rhombohedral LaGaO3 [R-3c], Er substituting for La, 1 in 6
functional: BEEF-vdW
net spin magnetization integrated over the cell: 3.001 μ_B
largest on-site spin moment: 2.797 μ_B

NaCrSe2 [R3m], S substituting for Se (site 2 of 2), 1 in 14
functional: r²SCAN
net spin magnetization integrated over the cell: 21 μ_B
largest on-site spin moment: 3.087 μ_B

BaAl2O4 [P6322], Zr substituting for Al, 1 in 12
functional: r²SCAN
net spin magnetization integrated over the cell: 1 μ_B
largest on-site spin moment: 0.063 μ_B

Ti3Pt3GeSi2 [Imm2, #44], neutral vacant Ge site (Va_Ge), 36-atom cell
functional: GGA-PBEsol
remark: doubtful: the moment doesn't fit the electron count, so bands are partly filled on this k-mesh
net spin magnetization integrated over the cell: 0.889 μ_B
largest on-site spin moment: 0.144 μ_B

YCd2SbO6 [R3, #146], neutral vacant Y site (Va_Y), 40-atom cell
functional: GGA-PBEsol
net spin magnetization integrated over the cell: 3 μ_B
largest on-site spin moment: 0.248 μ_B

orthorhombic Cu2MnGeS4, neutral vacant S site (Va_S) (site 3 of 3), 32-atom cell
functional: r²SCAN
net spin magnetization integrated over the cell: 20 μ_B
largest on-site spin moment: 4.350 μ_B

Magnéli phase Ti6O11, S substitutional on O (S_O) (site 3 of 11), 1 in 22
functional: HSE
net spin magnetization integrated over the cell: 4 μ_B
largest on-site spin moment: 0.760 μ_B

ScCu2O4 [C2/c, #15], Lu substitutional on Sc (Lu_Sc), 1 in 4
functional: HISS
remark: doubtful: the cell isn't fully relaxed
net spin magnetization integrated over the cell: 4 μ_B
largest on-site spin moment: 0.739 μ_B

MgCdZn2Te4 [Pm, #6], neutral vacant Zn site (Va_Zn) (site 1 of 2), 32-atom cell
functional: GGA-PBEsol
remark: doubtful: the moment doesn't fit the electron count, so bands are partly filled on this k-mesh
net spin magnetization integrated over the cell: 0.501 μ_B
largest on-site spin moment: 0.047 μ_B

HfO2 [P42/nmc], Cr substituting for Hf, 1 in 8
functional: optB88-vdW
net spin magnetization integrated over the cell: 2 μ_B
largest on-site spin moment: 1.765 μ_B

GaAl3N3P [Amm2, #38], neutral vacant P site (Va_P), 64-atom cell
functional: r²SCAN
net spin magnetization integrated over the cell: 1 μ_B
largest on-site spin moment: 0.042 μ_B

Ba2LaNbO6 [C2/m, #12], Te substitutional on Nb (Te_Nb), 1 in 4
functional: r²SCAN
net spin magnetization integrated over the cell: 1 μ_B
largest on-site spin moment: 0.178 μ_B

HfSn4S2Se8 [P3m1], Fe substituting for Sn (site 2 of 4), 1 in 12
functional: DD-r2SCANH
net spin magnetization integrated over the cell: 2 μ_B
largest on-site spin moment: 2.788 μ_B

Mg2NiO4 [Imma, #74], Au substitutional on Ni (Au_Ni), 1 in 8
functional: r²SCAN
net spin magnetization integrated over the cell: 1 μ_B
largest on-site spin moment: 0.520 μ_B

germanium disulfide (GeS2) [P4_2/nmc, #137], Au substitutional on Ge (Au_Ge), 1 in 8
functional: SCAN+rVV10
net spin magnetization integrated over the cell: 1 μ_B
largest on-site spin moment: 0.105 μ_B

zirconium tungstate (ZrW2O8), As substitutional on O (As_O) (1-fold site) in a sheet, 1 in 24
functional: optPBE-vdW
net spin magnetization integrated over the cell: 1 μ_B
largest on-site spin moment: 0.338 μ_B

In7GaSe5S3 [P3m1, #156], Sb substitutional on S (Sb_S) (site 3 of 3), 1 in 12
functional: mBEEF
net spin magnetization integrated over the cell: 1 μ_B
largest on-site spin moment: 0.167 μ_B

CaMg2PAs [P3m1, #156], neutral Ca interstitial (Ca_i), 30-atom cell
functional: GGA-PBEsol
remark: doubtful: the moment doesn't fit the electron count, so bands are partly filled on this k-mesh
net spin magnetization integrated over the cell: 0.628 μ_B
largest on-site spin moment: 0.036 μ_B

mercury tetraborate (HgB4O7) [Pmn2_1, #31], neutral vacant Hg site (Va_Hg), 48-atom cell
functional: r2SCAN+rVV10
net spin magnetization integrated over the cell: 2 μ_B
largest on-site spin moment: 0.347 μ_B

Sr3CoZnO6 [R-3c, #167], Cu substitutional on Zn (Cu_Zn), 1 in 4
functional: HSE
net spin magnetization integrated over the cell: 5 μ_B
largest on-site spin moment: 1.099 μ_B

Na2SrO2 [P-3m1, #164], La substitutional on Sr (La_Sr), 1 in 6
functional: r²SCAN
remark: doubtful
net spin magnetization integrated over the cell: 0.302 μ_B
largest on-site spin moment: 0.005 μ_B

chalcopyrite cadmium silicon arsenide, Re substitutional on Si (Re_Si), 1 in 8
functional: GGA-PBEsol
remark: doubtful
net spin magnetization integrated over the cell: 0.106 μ_B
largest on-site spin moment: 0.053 μ_B

Mg3ZnO4 [P-43m], Cu substituting for Zn, 1 in 4
functional: GGA-PBEsol
net spin magnetization integrated over the cell: 1 μ_B
largest on-site spin moment: 0.593 μ_B

zinc oxide (ZnO) [R3m, #160], N substitutional on O (N_O) (site 3 of 4), 25% N
functional: r2SCAN+D3(BJ)-ATM
remark: doubtful
net spin magnetization integrated over the cell: 0.307 μ_B
largest on-site spin moment: 0.208 μ_B